Simulation summary

2×1 reconstruction of the clean Si(001) surface, reaction BH3(g) → BH2* + H* (dissociative adsorption) at facing atoms of two dimer rows (bare Si and bare Si), in-plane supercell area 2.36 nm² by r2SCAN+rVV10 (remark: the path was followed in a higher electronic state) -> ZPE contribution to the overall reaction energy, from the separated reactants to the product 0.07 eV